First-principles data

hydroxylated (1̄11) surface of monoclinic HfO₂ with 2.3 terminal and 2.3 bridging OH groups per nm², C atom (bonded to 3 H and Hf) of intact adsorbed HfCp2Me2, surface concentration Γ = 0.76 nm⁻²; r2SCAN on r2SCAN+rVV10 geometries; Bader charge of C (ground state): -0.40 e; Bader charge of C (with the core hole, counting its charge): -1.25 e; adsorbate's gain of Bader electrons with the core hole (which overstates the charge transfer): 0.11
4H-silicon carbide (P6₃mc), Si-site Mg complexed with C-site O (Mg_Si–O_C), 4H polytype, charge 0, on the Si site with 4 C at 1.88 to 1.89 Å and the C site with 4 Si at 1.88 to 1.90 Å, atom: C with 3 Si at 1.80 to 1.82 Å and 1 Mg at 2.06 Å, 2.1 Å from the defect; r2SCAN; Bader charge of C (ground state): -2.76 e; change in the Bader charge of C (from the perfect crystal): -0.03 e
bare Ru(0001) slab, C atom (bonded to 3 H and C; one of 4 alike) of intact adsorbed SiH2(NEt2)2, surface concentration Γ = 0.63 nm⁻²; r2SCAN on r2SCAN+rVV10 geometries (remark: at best metastable, as a reacted form is lower); Bader charge of C (ground state): -0.04 e; Bader charge of C (with the core hole, counting its charge): -1.14 e; adsorbate's gain of Bader electrons with the core hole (which overstates the charge transfer): 0.38; range of the initial-state C 1s shifts over the like atoms (highest less lowest): 0.18 eV
silylated SiO₂ (α-cristobalite, (101) face) with 2.4 –OSi(CH₃)₃ and 2.4 residual OH per nm², C atom (in a molecule with no bond to the surface; bonded to H and 2 N) of intact adsorbed imidazole, surface concentration Γ = 0.61 nm⁻²; r2SCAN on r2SCAN+rVV10 geometries (remark: one of several forms of this termination); Bader charge of C (ground state): 1.04 e; Bader charge of C (with the core hole, counting its charge): -0.21 e; adsorbate's gain of Bader electrons with the core hole (which overstates the charge transfer): 0.10